Computed values

Q: What does r²SCAN give for orthorhombic Li$_{2}$Sm$_{2}$Si$_{3}$ (Cmcm) (remark: 4f moments left out)?
A: The magnetization M is 0.00 μ_B/atom.

Task: estimate the r²SCAN result for Gd2ZrO5 (Cmcm).
Answer: magnetization M 0.00 μ_B/atom

Q: What does r²SCAN give for tetragonal Ca$_{2}$LaGeN (P4/mmm)?
A: The magnetization M is 0.00 μ_B/atom.

Q: What does r²SCAN give for orthorhombic YCoSn (Pnma)?
A: The magnetization M is 0.00 μ_B/atom.

Task: estimate the r²SCAN+rVV10 result for trigonal Ge$_{5}$As$_{2}$Te$_{8}$ (P$\bar{3}$m1).
Answer: magnetization M 0.00 μ_B/atom

Task: estimate the r²SCAN+U result for tetragonal Li$_{2}$VF$_{6}$ (P4$_{2}$/mnm) (remark: the magnetic order is undecided).
Answer: magnetization M 0.11 μ_B/atom

Q: What does r²SCAN give for cubic LuIr$_{7}$ (Fm$\bar{3}$m)?
A: The magnetization M is 0.00 μ_B/atom.

Task: estimate the r²SCAN+U result for Mn5(AsO4)3Cl (P63/m).
Answer: magnetization M 0.00 μ_B/atom

Task: estimate the r²SCAN result for YZr2N2 (Immm).
Answer: magnetization M 0.00 μ_B/atom

Q: What does r²SCAN+rVV10 give for tetragonal Li$_{2}$CdI$_{4}$ (I$\bar{4}$2m)?
A: The magnetization M is 0.00 μ_B/atom.

Task: estimate the r²SCAN result for tetragonal YCo$_{2}$Si$_{2}$ (I4/mmm).
Answer: magnetization M 0.00 μ_B/atom

Q: What does r²SCAN give for monoclinic Ag$_{5}$Al$_{2}$ (C2/c)?
A: The magnetization M is 0.00 μ_B/atom.

Task: estimate the r²SCAN result for FeNiAs4 (P2/m).
Answer: magnetization M 0.00 μ_B/atom

Q: What does r²SCAN give for cubic Co$_{2}$VAl (Fm$\bar{3}$m)?
A: The magnetization M is 0.50 μ_B/atom.
As measured, it has a saturation moment per atom of 0.46 μB (L2_1).

Task: estimate the HSE06+D3 result for β-InSe (P63/mmc).
Answer: magnetization M 0.00 μ_B/atom

Q: What does r²SCAN+rVV10 give for cubic sodium tetraselenophosphate (I$\bar{4}$3m)?
A: The magnetization M is 0.00 μ_B/atom.

Task: estimate the r²SCAN+U result for rhombohedral Y$_{3}$FeO$_{6}$ (R$\bar{3}$).
Answer: magnetization M 0.00 μ_B/atom

Task: estimate the GGA-PBEsol result for orthorhombic Mg$_{2}$Hg (Pnma).
Answer: magnetization M 0.00 μ_B/atom

Q: What does GGA-PBEsol give for TaCoB2 (Pnma)?
A: The magnetization M is 0.00 μ_B/atom.

Task: estimate the r²SCAN+rVV10 result for orthorhombic Ba$_{2}$ThS$_{4}$ (Pbam).
Answer: magnetization M 0.00 μ_B/atom

Task: estimate the r²SCAN+rVV10 result for tetragonal Ag$_{2}$MgSnS$_{4}$ (P$\bar{4}$2m).
Answer: magnetization M 0.00 μ_B/atom

Q: What does r²SCAN give for monoclinic yttrium dititanate (P2$_{1}$/c)?
A: The magnetization M is 0.00 μ_B/atom.

Q: What does r²SCAN give for Zr4GaN2 (Cmcm)?
A: The magnetization M is 0.00 μ_B/atom.

Q: What does GGA-PBEsol give for tetragonal ScSnO (P4/nmm)?
A: The magnetization M is 0.00 μ_B/atom.